B2 RuV by LAK → near-Fermi-level density of states (DOS, window half-width ≈ 0.2 eV) 1.488 states/eV per atom, average Fermi velocity 3.148 10⁵ m/s
SrPbHfTiO6 in Pmmm, +3% biaxial strain in the (001) plane by PET-OMAD-S+D3(BJ) (machine-learned potential) → cell volume per atom 13.1 A^3/atom
GeTiCSn in Pmm2 by GGA-PBE → wavenumber of the lowest-lying optical phonon at the Brillouin zone centre (negative if imaginary) -27.01 cm^-1
Ge<sub>3</sub>Si<sub>2</sub>C in Cm by PET-OMAD-S (machine-learned potential) (remark: without LO-TO splitting) → top zone-centre optical mode 760 cm^-1
MnMgF<sub>4</sub> in Cmmm, +2% strain applied along the [010] axis by PET-OMat-S (machine-learned potential) → energy difference ΔE with respect to the unstrained lattice 2.179 meV/atom, uniaxial stress (tension positive) 2.745 GPa
Fe6Co5Pd in Pmmm by GGA-PBEsol → cell volume per atom 11.4 A^3/atom
ordered Sn<sub>0.125</sub>Si<sub>0.875</sub>C in R3m by GGA-PBE → conduction-band effective mass 0.45 mₑ
Li2ScNbRh4 in R-3m by GGA-PBEsol → near-Fermi-level density of states (DOS, window half-width ≈ 0.2 eV) 0.496 states/eV per atom